{"compound": "HfZrSi2", "space_group": "P21/m", "system": "(010) surface, 5.7 Å film", "method": "PW91", "density of states within about 0.2 eV of the Fermi level [states/eV per atom]": 0.397}
{"compound": "HfTiSi₄ (010) surface", "space_group": "Amm2", "system": "3.6 Å film", "method": "DFT (PBEsol)", "mean distance to the nearest neighbour [Å]": 2.439, "distance between the film's outermost nuclei [Å]": 2.801, "shortest distance between two atoms [Å]": 2.361}
{"compound": "Li₆GeMoO₈", "space_group": "P2", "system": "O-site F (next to 5 Li and 1 Mo), 12.5% F", "method": "DFT (PBE)", "remark": "doubtful", "largest spin moment on one atom [μB]": 0.416}
{"compound": "NaAgSc₂Te₃Se", "space_group": "P4/mmm", "method": "DFT (PBEsol)", "density of states within about 0.4 eV of the Fermi level [states/eV per atom]": 0.289}